Computed values

DFT-PBEsol predicts that RP Sr3Zr2O7 (orthorhombic Cmc2_1, stress-free, axes of the undistorted Ruddlesden-Popper cell, a ≤ b) (remark: not checked against measurements) has an average polar shift of Zr in the a direction of 0.020 Å, a mean Zr polar displacement ⟨ub⟩ of 0.020 Å, an average polar displacement of Zr along c of 0.000 Å and a formal-charge ionic polarization of 6.7 μC/cm².
DFT (LDA) gives the 8-formula-unit BaZrO3 perovskite supercell with 4 Ca substituted for Ba (single quasirandom supercell, fully relaxed at zero pressure, Pm phase, pseudocubic lattice parameters a ≤ b ≤ c) (remark: not checked against measurements; the perovskite cell's tilts and polarity may come from its cation order; includes local shifts around the defects) an average polar shift of Zr in the a direction of 0.038 Å, a mean Zr polar displacement ⟨ub⟩ of 0.019 Å and an average polar displacement of Zr along c of 0.000 Å.